{"compound": "AuSn(101̄1) (P6₃/mmc)/GaN(110) (F4̄3m) interface, coincidence cell 2", "method": "r²SCAN+rVV10", "remark": "this method failed a lab check: work of separation", "work of separation [J/m^2]": 1.54}
{"compound": "Fm-3m CsF(100) on I-42m Cu2HgSiTe4(001)", "method": "r²SCAN+rVV10", "work of separation [J/m^2]": 0.362, "smallest cross-interface atomic separation [Å]": 2.06, "interface dipole Δ [eV]": -1.72}
{"compound": "Lu₂Si₂O₇(010) (C2/m)/Y₂Si₂O₇(010) (C2/m) interface, coincidence cell 2", "method": "r²SCAN+rVV10", "work of separation [J/m^2]": 3.30, "smallest cross-interface atomic separation [Å]": 2.18, "interface dipole Δ [eV]": 0.358}
{"compound": "tetragonal InSnTe₂(110) surface", "space_group": "#123", "method": "r2SCAN", "surface energy σ [J/m^2]": 0.22}
{"compound": "Si(100)–PdSi interface", "method": "r2SCAN", "interface energy E_int [J/m^2]": 1.03}
{"compound": "InGaAs₂(001)–PdSi interface", "method": "r2SCAN", "interface energy E_int [J/m^2]": 0.769}
{"compound": "SrTe(100) (Fm3̄m)/Mg₂Sn(110) (Fm3̄m)", "method": "r²SCAN+rVV10 with HSE06 band edges", "VBO (film − the substrate) [eV]": -2.00, "CBO (film − the substrate) [eV]": 0.160}
{"compound": "trigonal SrCu₂SiS₄", "space_group": "#152", "system": "partner: Ag(111)", "method": "r²SCAN+rVV10", "interfacial adhesion work W_adh with Ag(111) at the r²SCAN+rVV10 level [J/m^2]": 0.54, "Wad/W_coh with Ag(111) (r²SCAN+rVV10)": 0.23, "Ag(111) interface energy σ_int from r2SCAN+rVV10 [J/m^2]": 1.30}